DFT results

tetragonal Pd2La2O5 [P4_2/m], gold on the palladium site (Au(Pd)), substituted fraction x = 1/8 / LDA / net spin moment of the cell: 0.967 μB / largest spin moment on one atom: 0.337 μB
Na2InRhO4 [P2/m], Cd substituting for In, 1 in 4 / N12 / net spin moment of the cell: 0.900 μB / largest spin moment on one atom: 0.151 μB